First-principles data

## TaNbC2 (P-6m2), -0.8% biaxial strain in the (0001) plane
SevenNet-l3i5 (machine-learned potential) results
minimum optical phonon frequency ω<sub>min</sub> at the Γ point (imaginary modes negative): 146.6 cm^-1

## Re<sub>3</sub>Te<sub>2</sub>Se<sub>2</sub>Br, two-dimensional (2D) nanosheet, in-plane ε<sub>xx</sub> = ε<sub>yy</sub> = +1.5%
HSE06@PBE results
conduction band minimum below the vacuum level: 4.71 eV

## InSbS4 (Cmmm)
PBEsol results
remark: doubtful
density of states within about 0.2 eV of the Fermi energy: 0.222 states/eV per atom

## orthorhombic ordered Hf<sub>0.75</sub>Ti<sub>0.25</sub>C (Cmmm, orthorhombic), strained +4.5% in shear between [010] and [100]
LAK results
density of states within about 0.2 eV of the Fermi energy: 0.116 states/eV per atom

## cubic hafnium diselenide (Pa-3, cubic)
PET-OMAD-S+D3(BJ) (machine-learned potential) results
compression modulus: 94 GPa

## tetragonal ordered Hf<sub>0.5</sub>Zr<sub>0.5</sub>O<sub>2</sub> (I-4m2, tetragonal)
PBEsol results
minimum optical phonon frequency ω<sub>min</sub> at the Γ point (imaginary modes negative): 127.1 cm^-1
average high-frequency dielectric constant: 4.308
long-wavelength index of refraction (isotropic average): 2.076
signed birefringence (n<sub>ε</sub> − n<sub>ω</sub>): -0.036

## 24R-silicon carbide (R3m, rhombohedral), biaxial ε<sub>∥</sub> = +1%, (0001) plane
PET-OMat-S (machine-learned potential) results
strain-induced change in total energy: 3.620 meV/atom
direction-averaged in-plane stress σ<sub>ip</sub> (positive for tension): 5.421 GPa

## MgCdSn2O6 (Pmn21), -0.75% biaxial strain in the (001) plane
MACE-MPA-0 (machine-learned potential) results
volume per atom: 11.8 A^3/atom

## trigonal SnSi<sub>5</sub>C<sub>6</sub> (P3m1, trigonal), at a pressure of 1.5 GPa
PBE results
computed minimum direct band gap: 2.363 eV

## trigonal CdZnSeTe (P3m1, trigonal), biaxial ε<sub>∥</sub> = +3%, (10-10) plane
PET-OMat-S (machine-learned potential) results
volume per atom: 30.8 A^3/atom

## GdCl3 (P63/m), +1% uniaxial strain along [0001]
PBEsol results
highest spin moment of any atom: 6.792 μB
strain-induced change in total energy: 0.276 meV/atom
stress along the uniaxial loading direction (positive for tension): 0.383 GPa

## orthorhombic MgGeSb<sub>2</sub> (Pna2<sub>1</sub>, orthorhombic)
PET-OMat-S (machine-learned potential) results
volume per atom: 32.6 A^3/atom

## orthorhombic PtAg<sub>6</sub>CuAl<sub>8</sub> (Pmmm, orthorhombic)
LDA results
volumetric mass density: 7.675 g/cm3
mean nearest-neighbour distance: 2.724 Å
cell parameter a: 2.851 Å
unit-cell parameter b: 5.630 Å
lattice parameter c: 15.12 Å
⟨d<sub>NN</sub>⟩ (Ag site, 8-fold coordination): 2.806 Å

## In2AlGaAs4 (P3m1), at 6 GPa
PBEsol results
volume per atom: 23.5 A^3/atom

## trigonal As<sub>3</sub>Se<sub>2</sub>S (P-3m1, trigonal), at a pressure of 15 GPa
PET-OMat-S (machine-learned potential) results
volume per atom: 17.7 A^3/atom

## tetragonal AgV<sub>2</sub>Sb<sub>3</sub> (P-4m2, tetragonal)
PET-OMat-S (machine-learned potential) results
elastic stiffness coefficient c<sub>44</sub>: 43.05 GPa